{"formula": "PbFI/SnS2 bilayer", "xc": "r2SCAN+rVV10 with HSE06 band edges", "remark": "this method failed a lab check: barrier for holes", "hole barrier from the lower sheet into the upper [eV]": -0.480}
{"formula": "ZrSeS/MoTeS bilayer", "xc": "r2SCAN+rVV10 with HSE06 band edges", "remark": "this method failed a lab check: barrier for holes", "hole barrier from the lower sheet into the upper [eV]": 0.00215}
{"formula": "CdBr2/WS2 bilayer", "xc": "r2SCAN+rVV10 with HSE06 band edges", "remark": "this method failed a lab check: barrier for holes", "hole barrier from the lower sheet into the upper [eV]": 2.05}
{"formula": "PbFI on GeH", "xc": "r2SCAN+rVV10 with HSE06 band edges", "remark": "this method failed a lab check: barrier for holes", "hole barrier from the lower sheet into the upper [eV]": 1.85}